| formula | space group | system | theory | remark | result |
|---|---|---|---|---|---|
| HgPF6Br | P1 | - | r²SCAN+D3(BJ) | - | mean electron effective mass 0.46 electron masses |
| Mn3ZnF8 | C222 | - | DFT-PBEsol | not the ground state | largest spin moment on one atom 4.381 μB |
| In6NP5 | Pmm2 | Ge on the In site (Ge_In) (site 4 of 4), substitution level 1/12 | DFT-PBEsol | doubtful | substitution energy 0.56 eV |
| Hf2N | Pnnm | (001) surface, 4.8 Å film | HISS+SOC | - | density of states within about 0.2 eV of the Fermi level 0.661 states/eV per atom |
| (11-20)-oriented TlPbCsBr6 surface | P312 | t_film = 15.1 Å | vdW-DF2 | doubtful: it includes the strain energy of another functional's geometry | surface energy 0.11 J/m² |
| Zn3CuAu2Sc3 | P-62m | - | PET-OMat-S (machine-learned potential) | doubtful: it relaxed to a cell whose proportions differ from the given one's by over 8% | elastic constant C44 53.72 GPa; Poisson's ratio (Hill average) 0.328; longitudinal speed of sound in a polycrystal 4.142 km/s; transverse speed of sound in a polycrystal 2.097 km/s; elastic Debye temperature 268.2 K |
| Al2GaZnMg | I4mm | Hg on the Al site (Hg_Al), substitution level 1/10 | DFT (LDA) | - | density of states within about 0.4 eV of the Fermi level 0.242 states/eV per atom |
| (10-10)-oriented In3PdIr2Mg3 surface | P-62m | t_film = 13.3 Å | DFT-HSE06 | doubtful: it includes the strain energy of another functional's geometry | surface energy 1.32 J/m² |